Simulation summary

Calculations on Ba on Al's site in GaAlSb2 (P-4m2) (an ordered alloy) with DFT-HSE06 (remark: not checked against measurements) yield a highest stable charge state of 1 e and a lower limit of the stable charge states of -1 e.
Calculations on vanadium incorporated on the Al sublattice in cubic ordered Ga0.75Al0.25P (#215) (ordered phase of the alloy) with DFT-HSE06 (remark: this method missed its lab check) yield a highest stable charge state of 0.00 e and a lower limit of the stable charge states of -1 e.
With DD-RSH-CAM, we obtain for Se incorporated on the N sublattice in monoclinic ordered Sc0.125Al0.875N (#8) (ordered alloy, Wyckoff position 2a, coordinated by 4 Al at an average distance of 1.94 Å) (remark: a lower state may be missing; a further charge may be stable; this method missed its lab check) a highest stable charge state of 1 e and a lower limit of the stable charge states of 0.00 e.
With r²SCAN with HSE06 band edges, we obtain for an interstitial Ni atom in zircon-type ZrSiO4 (remark: a lower state may be missing) a highest stable charge state of 3 e.
Calculations on P incorporated on the Te sublattice in monoclinic BiSbTe3 (#10) (ordered alloy, 2n, first shell of 1 Sb plus 2 Bi averaging 3.04 Å) with r²SCAN+rVV10 with HSE06 band edges (remark: this method missed its lab check) yield a highest stable charge state of 0.00 e and a lower limit of the stable charge states of -1 e.
With r²SCAN with HSE06 band edges, we obtain for H incorporated on the P sublattice in cubic ordered In0.25Al0.75P (#215) (ordered phase of the alloy) a highest stable charge state of 2 e.
With DFT-HSE06, we obtain for Au incorporated on the Zn sublattice in orthorhombic ordered Mg0.5Zn0.5O (#26) (ordered phase of the alloy) a highest stable charge state of 2 e and a lower limit of the stable charge states of -1 e.
With r²SCAN+rVV10 with HSE06 band edges, we obtain for Au on Al's site in Al4Sb3As (P-43m) (an ordered alloy) (remark: a charge may not be stable) a highest stable charge state of 1 e.
With DFT-HSE06, we obtain for Ir incorporated on the Mg sublattice in cubic ordered Mg0.125Zn0.875Se (#216) (ordered phase of the alloy) (remark: a charge may not be stable) a highest stable charge state of 2 e.
With r²SCAN+rVV10 with HSE06 band edges, we obtain for an interstitial Au atom in clausthalite (PbSe) (remark: a lower state may be missing; this method missed its lab check) a highest stable charge state of 1 e and a lower limit of the stable charge states of 0.00 e.
With DD-RSH-CAM, we obtain for As incorporated on the In sublattice in tetragonal ordered In0.5Al0.5P (#115) a highest stable charge state of 2 e.
Calculations on Ir on Al's site in Al7BN8 (Cm) (an ordered alloy, on the 4b site with 4 N neighbours at a mean 1.90 Å) with DFT-HSE06 (remark: a charge may not be stable) yield a highest stable charge state of 3 e.